First-principles data

| Formula | Symmetry | System | Method | Remark | Result |
|---|---|---|---|---|---|
| HfIn₂ (001) surface | I4₁/amd | t_film = 6.7 Å | MS-B86bl | - | density of electronic states g(E) within roughly 0.2 eV on either side of the Fermi level 0.540 states/eV per atom |
| Zr₂TiGa₂ (100) surface | P4/mbm | t_film = 7.0 Å | HSE06 | - | density of electronic states g(E) within roughly 0.2 eV on either side of the Fermi level 0.446 states/eV per atom; spin polarisation in the vicinity of the Fermi level -10.52 %; max. atomic spin moment ms 1.266 μB |
| Hf₃Nb₂C₃N₂ | I4/mmm | - | r2SCAN+SOC | - | density of electronic states g(E) within roughly 0.2 eV on either side of the Fermi level 0.309 states/eV per atom |
| NiCu3 | P4/mmm | - | r2SCAN | - | density of electronic states g(E) within roughly 0.2 eV on either side of the Fermi level 0.535 states/eV per atom; mean Fermi velocity ⟨vF⟩ 5.328 10⁵ m/s |
| PrCo₂Si₂ (100) surface | I4/mmm | t_film = 3.9 Å | PBEsol | - | density of electronic states g(E) within roughly 0.2 eV on either side of the Fermi level 1.322 states/eV per atom; spin polarisation in the vicinity of the Fermi level 64.44 %; max. atomic spin moment ms 1.133 μB |
| Ca₃Ni₄In₄ (001) surface | I4̄3m | t_film = 11.5 Å | PBEsol | - | density of electronic states g(E) within roughly 0.2 eV on either side of the Fermi level 0.693 states/eV per atom |
| IrCo₄Ni₃ | P3m1 | - | PBEsol | - | density of electronic states g(E) within roughly 0.2 eV on either side of the Fermi level 1.218 states/eV per atom; spin polarisation in the vicinity of the Fermi level -48.43 %; Hill-averaged shear modulus GH 117.0 GPa; E_Hill 303.1 GPa; C11 429.6 GPa; C12 190.8 GPa |
| In₄AsSb₃ (010) surface | C2/m | t_film = 10.4 Å | BEEF-vdW | - | density of electronic states g(E) within roughly 0.2 eV on either side of the Fermi level 0.477 states/eV per atom |
| Mg₃Y₃Au₂Ga (101̄0) surface | P6̄2m | t_film = 13.1 Å | HSE06 | - | density of electronic states g(E) within roughly 0.2 eV on either side of the Fermi level 0.551 states/eV per atom |
| Sc₂NbSi₂ | P4/mbm | - | HSE06 | - | density of electronic states g(E) within roughly 0.2 eV on either side of the Fermi level 0.522 states/eV per atom |
| MoB (molybdenum monoboride) | - | (100)-cut slab, ≈8 Å thick, Mo → Fe substitution at the outermost Mo sites | PBEsol | - | density of electronic states g(E) within roughly 0.2 eV on either side of the Fermi level 0.496 states/eV per atom; spin polarisation in the vicinity of the Fermi level -31.30 %; max. atomic spin moment ms 1.841 μB |
| RhCo₈ | I4/mmm | - | r2SCAN | - | density of electronic states g(E) within roughly 0.2 eV on either side of the Fermi level 0.725 states/eV per atom; spin polarisation in the vicinity of the Fermi level -63.52 %; Hill-averaged shear modulus GH 103.3 GPa; E_Hill 266.4 GPa; C11 379.3 GPa; C12 77.49 GPa |
| Pd₂AuBi | - | (110)-cut slab, ≈9 Å thick, Au → Ag substitution at the outermost Au sites | HSE06 | doubtful | density of electronic states g(E) within roughly 0.2 eV on either side of the Fermi level 0.361 states/eV per atom |
| Ca₄YSe₅ (100) surface | I4/m | t_film = 9.2 Å | r2SCAN | doubtful | density of electronic states g(E) within roughly 0.2 eV on either side of the Fermi level 0.412 states/eV per atom |
| In₃NSb₂ (100) surface | I4̄m2 | t_film = 4.2 Å | PBEsol | - | density of electronic states g(E) within roughly 0.2 eV on either side of the Fermi level 0.126 states/eV per atom |
| Sr2TaO4 | I4/mmm | (100) surface, 8.0 Å film | r2SCAN | - | density of electronic states g(E) within roughly 0.2 eV on either side of the Fermi level 0.368 states/eV per atom |
| Ru2CoNi | P-6m2 | (11-20) surface, 7.8 Å film | PBEsol | - | density of electronic states g(E) within roughly 0.2 eV on either side of the Fermi level 1.469 states/eV per atom; spin polarisation in the vicinity of the Fermi level -2.30 %; max. atomic spin moment ms 1.639 μB |
| Mg₄Pt₂Ag (101̄1) surface | R3̄m | t_film = 11.5 Å | r2SCAN+SOC | doubtful | density of electronic states g(E) within roughly 0.2 eV on either side of the Fermi level 0.345 states/eV per atom |
| RhCo | I4₁/amd | - | EV93 | - | density of electronic states g(E) within roughly 0.2 eV on either side of the Fermi level 1.560 states/eV per atom; mean Fermi velocity ⟨vF⟩ 2.459 10⁵ m/s; spin polarisation in the vicinity of the Fermi level -15.81 %; max. atomic spin moment ms 1.979 μB |
| TiNbMo5 | Fmm2 | (010) surface, 11.2 Å film | PBEsol | - | density of electronic states g(E) within roughly 0.2 eV on either side of the Fermi level 0.921 states/eV per atom |
| Nb₄Ru₅Co | C2/m | - | LDA | - | density of electronic states g(E) within roughly 0.2 eV on either side of the Fermi level 0.629 states/eV per atom |
| Co3Ni2 | R-3m | (11-20) surface, 6.1 Å film | r2SCAN | - | density of electronic states g(E) within roughly 0.2 eV on either side of the Fermi level 0.917 states/eV per atom; spin polarisation in the vicinity of the Fermi level -67.21 %; max. atomic spin moment ms 2.095 μB |
| Ta₅W₄Pt (101) surface | P4/mmm | t_film = 12.7 Å | r2SCAN | - | density of electronic states g(E) within roughly 0.2 eV on either side of the Fermi level 0.724 states/eV per atom |
| Mg₄AlSn (101) surface | P4/mmm | t_film = 15.4 Å | r2SCAN | doubtful | density of electronic states g(E) within roughly 0.2 eV on either side of the Fermi level 0.342 states/eV per atom |